First-principles data

When Ni₆SnTa [No. 123] (-2% biaxial strain in the (110) plane) is calculated with r2SCAN meta-GGA, the volume per atom is 12.0 Å^3/atom. We ran mBEEF on Hf₂Mg [No. 12] and found that its volume per atom is 21.9 Å^3/atom. When In₂OTe₂ [No. 109] is calculated with r2SCAN+D3(BJ), the volume per atom is 39.1 Å^3/atom. We ran DFT (PBEsol) on CrFe2Pd2 [I4/mmm] (at 4.5 GPa) (remark: doubtful) and found that its volume per atom is 12.2 Å^3/atom.